Simulation summary

1. BaAg4Cu3F12 [Im-3]: DFT-r2SCAN (remark: has imaginary modes; without LO-TO splitting) highest Γ-point phonon frequency 476 1/cm
2. InAuZr [F-43m]: DFT-r2SCAN (remark: signs depend on the cell's orientation) piezoelectric constant d14 3.9 pC/N
3. ordered Sr0.5Ca0.5TiO3 [Pmc21]: DFT-r2SCAN enthalpy of formation -3.44 eV/atom
4. GaBa2LiS4 [P21/m]: r²SCAN+rVV10 first moment of the normalized lithium partial phonon density of states 325 1/cm, first moment of the normalized barium partial phonon density of states 85 1/cm, first moment of the normalized gallium partial phonon density of states 185 1/cm, first moment of the normalized sulfur partial phonon density of states 211 1/cm
5. CaMg5Sb4 [P-3m1]: r²SCAN and r²SCAN+rVV10 highest LO frequency of the IR-active modes 268 1/cm
6. cubic titanium trialuminide: DFT-r2SCAN free-carrier plasma frequency 6.0 eV, rms Fermi velocity 0.64 ×10⁶ m/s, logarithmic average phonon frequency ω_log 29 meV, α²F(ω)/ω-weighted RMS phonon energy 31 meV, λ⟨ω²⟩ 320 meV², energy below which phonons contribute 50% of the EPC constant λ 30 meV
7. dysprosium oxytelluride [I4/mmm]: DFT-r2SCAN strongest infrared line wavenumber 371 1/cm, band strength A of the most intense IR absorption 2537 km/mol, ΣI_IR 3958 km/mol, highest LO frequency of the IR-active modes 559 1/cm
8. double perovskite MoZnBa2O6: DFT-r2SCAN static ε_r 38.6
9. chromium nitride [P63/mmc]: DFT-r2SCAN per-axis rms displacement of Cr atoms from equilibrium at 298 K 0.050 Å, per-axis rms displacement of N atoms from equilibrium at 298 K 0.056 Å
10. CuAl [Pnma]: DFT-r2SCAN free-carrier plasma frequency 7.0 eV, rms Fermi velocity 1.09 ×10⁶ m/s, density of states at the Fermi level for both spins 0.21 per eV per atom, electron–phonon mass-enhancement parameter λ 0.27, transport electron-phonon coupling constant 0.27, λ_tr-weighted median phonon energy 15 meV
11. IrAgBaF6 [P312]: DFT-r2SCAN average electronic contribution to the dielectric constant 2.50
12. Bi2Zr6P [P-62m]: DFT-r2SCAN ω_p (E ∥ a) 2.0 eV, plasma energy along the c axis 2.8 eV